DFT results

Formula; Space group; Case; Functional; Volume [Å³/atom]
cubic antiperovskite Mg3NSb; -; biaxial ε∥ = +0.8%, (001) plane; DFT-r2SCAN; 16.5
sodium gold bromide (Na4AuBr3); Cmmm, no. 65; -; DFT-PBEsol; 26.1